Calculated properties

NaCoO2 [Pmmn], (0 1 0) facet, 6.5-Å-thick slab by DFT (PBEsol) => net moment 0.50 μB/atom
B2 NiMn [Pm-3m], (1 1 0) facet, 6.2-Å-thick slab by DFT (PBE) => net moment 2.22 μB/atom
CuZnO2, (110) film, about 8 Å thick ({110} on the underlying tetragonal axes), with Ge for the outermost Cu by HSE03 => net moment 0.12 μB/atom
MnNiTe2 [P-3m1], (10-10) facet, 3.5-Å-thick slab by DFT (PBE) => net moment 0.99 μB/atom
Co, slab cut parallel to the (110) plane, t ≈ 9 Å, outermost Co atoms replaced with Pd by DFT (PBE) => net moment 1.32 μB/atom
TiVO4 [I-4m2] by DFT (PBEsol) => net moment 0.16 μB/atom
bcc Fe by RPBE => net moment 2.24 μB/atom; vs lab value: saturation moment per atom 2.218 μB
Fe3Co3NiPd2 [P31m] by DFT (PBE) => net moment 1.58 μB/atom
MnBi2Te4 [R-3m], 2D slab, 1-layer by r²SCAN+D3(BJ) => net moment 0.71 μB/atom
Fe2O3 [R-3c], (0001) facet, 8.9-Å-thick slab by DFT (PBEsol) => net moment 1.20 μB/atom
PdNi2 [I4/mmm], (1 0 1) facet, 7.7-Å-thick slab by DFT-LDA => net moment 0.58 μB/atom
IrPtO4 [Cmmm] by optB86b-vdW => net moment 0.00 μB/atom
Ni2SbPS6 [P31m] by HSE06 hybrid DFT => net moment 0.20 μB/atom
CoAgIr [Imm2] by DFT (PBEsol) => net moment 0.70 μB/atom
ordered Fe3Al0.5In0.5C [Fm-3m] by DFT (PBEsol) (remark: doubtful) => net moment 0.62 μB/atom
CoPd2Ni [Pmm2], (110) surface, 6.4 Å film by DFT (PBEsol) => net moment 0.86 μB/atom
TiAlGa2O6 [R3] by DFT (PBEsol) => net moment 0.10 μB/atom
L12 Fe3Pd, (1 1 1) facet, 8.5-Å-thick slab by DFT (PBEsol) => net moment 2.13 μB/atom
hexagonal FeTe, (10-10) facet, 14.3-Å-thick slab by DFT-LDA => net moment 1.07 μB/atom
L12 PtNi3 by DFT (PBE) => net moment 0.59 μB/atom; vs lab value: saturation moment per atom 0.38 μB (Cu3Au type (L1_2), ordered, annealed, ordered; extrapolated to 0 K)
FeCo3 [Pm-3m] by vdW-DF-cx => net moment 1.81 μB/atom
TiCo [Pm-3m], (1 1 0) facet, 6.2-Å-thick slab by r2SCAN meta-GGA (remark: doubtful) => net moment 0.10 μB/atom
FeCo2, slab cut parallel to the (0001) plane, approximately 12 Å thick, {111} in cubic notation, with palladium replacing the outermost cobalt by DFT-LDA => net moment 1.52 μB/atom
RhCo [P-6m2], (11-20) surface, 5.3 Å film by DFT (PBE) => net moment 1.50 μB/atom
FeMo2 [P-3m1], (11-20) surface, 4.3 Å film by PW91 => net moment 0.77 μB/atom
TiNiGeV [Pmn21], (1 0 0) facet, 8.4-Å-thick slab by optB86b-vdW => net moment 0.09 μB/atom
FeCu3 [P4/mmm], (1 1 0) facet, 5.4-Å-thick slab by DFT (PBE) => net moment 0.72 μB/atom
L10 CoPt, (1 0 1) facet, 13.1-Å-thick slab by DFT (PBEsol) => net moment 1.19 μB/atom
FeCoNi [I4mm], (1 0 0) facet, 4.9-Å-thick slab by DFT (PBEsol) => net moment 1.71 μB/atom
Fe4Ni [I4/m], (1 1 0) facet, 8.9-Å-thick slab by r2SCAN meta-GGA => net moment 2.47 μB/atom
CdFe2O4 spinel ferrite by DFT (PBE) (remark: doubtful) => net moment 1.41 μB/atom
Fe2CoPt [Cmcm] by DFT (PBEsol) => net moment 1.84 μB/atom